1. bare Ru(0001) slab, surface Ru atom (bonded to H and 9 Ru, and to C of the adsorbate; level with the adsorbate-free surface's top heavy atom) beside reacted EtI (split into C2H5 (on Ru) and I (on Ru)), coverage 0.99 per nm²: r2SCAN+rVV10 (remark: other products may be lower) length of the Ru–H bond 1.91 Å, minimum bond distance r_min(Ru–Ru) 2.59 Å, longest Ru-Ru bond distance 2.73 Å, ruthenium–carbon bond distance to the adsorbate 2.36 Å
2. bare RuAl(110) surface, surface Ru atom (bonded to H, 6 Al and 4 Ru; level with the adsorbate-free surface's top heavy atom; one of 3 alike) beside reacted SiH3(NEt2) (split into C4H11NSi (on Al and Ru) and 2 × H (on Ru)), coverage 1.00 per nm²: r2SCAN+rVV10 (remark: other products may be lower) length of the Ru–H bond 1.86 Å, shortest Ru–Al bond length 2.55 Å, maximum bond distance r_max(Ru–Al) 2.61 Å, minimum bond distance r_min(Ru–Ru) 2.93 Å, longest Ru-Ru bond distance 3.01 Å